With revTPSS, we obtain for MoWN4 [No. 187] (+3% biaxial strain in the (11-20) plane) a m_h* (harmonic average over directions) of 0.426 m_e.

Calculations on LaBi [P4/mmm] with PBEsol+D3 yield a volume of 30.0 Å3/atom.